First-principles data

formula; case; theory; remark; transition level above valence band of amorphous In2O3 (+1/-1) [eV]
an In vacancy with added 2 H near the interface of amorphous HfO2 on amorphous In2O3; 0.8 Å into the amorphous In2O3 from interface 1; HSE06; "one site in one model; the glass itself may hold the carrier; involves a charge at which the stack's own anions bond to each other; this method missed its lab check"; 1.19